Computed values

Task: estimate the r2SCAN+rVV10//rev-vdW-DF2 result for the reaction MoCl5(g) + 5/2 CH3CH(CH3)OH(g) → Mo(s) + 5/2 CH3C(CH3)O(g) + 5 HCl(g) (remark: this method missed its lab check, putting depositions too far uphill).
Answer: electronic energy change of the reaction, ΔE 2.91 eV, reaction free energy at 200 °C with each gas at 1 bar -0.45 eV, reaction free energy at 300 °C with each gas at 1 bar -1.02 eV and reaction free energy at 400 °C with each gas at 1 bar -1.60 eV

Q: What does RPBE//rev-vdW-DF2 give for the reaction Co(acac)2(g) + 2 SiH3CH3(g) → CoSi2(s) + 2 C2H4(g) + 2 C2H2(g) + 4 CO(g) + 7 H2(g) (acac: acetylacetonate) (remark: this method missed its lab check, putting depositions too far uphill)?
A: The electronic energy change of the reaction, ΔE is 9.84 eV, the reaction free energy at 200 °C with each gas at 1 bar is 0.47 eV, the reaction free energy at 300 °C with each gas at 1 bar is -1.18 eV and the reaction free energy at 400 °C with each gas at 1 bar is -2.84 eV.

Q: What does rev-vdW-DF2 give for the reaction Ti(C6H6)2(g) + 2 SiH4(g) → TiSi2(s) + 2 C6H6(g) + 4 H2(g) (remark: this method missed its lab check, putting depositions too far uphill)?
A: The electronic energy change of the reaction, ΔE is -1.96 eV, the reaction free energy at 200 °C with each gas at 1 bar is -3.64 eV, the reaction free energy at 300 °C with each gas at 1 bar is -3.96 eV and the reaction free energy at 400 °C with each gas at 1 bar is -4.30 eV.

Q: What does rev-vdW-DF2 give for the reaction 3 Ir(C2H4)2Cp(g) + 5 SiH4(g) → Ir3Si5(s) + 3 CpH(g) + 6 C2H4(g) + 17/2 H2(g) (remark: this method missed its lab check, putting depositions too far uphill)?
A: The electronic energy change of the reaction, ΔE is -6.05 eV, the reaction free energy at 200 °C with each gas at 1 bar is -12.33 eV, the reaction free energy at 300 °C with each gas at 1 bar is -13.54 eV and the reaction free energy at 400 °C with each gas at 1 bar is -14.77 eV.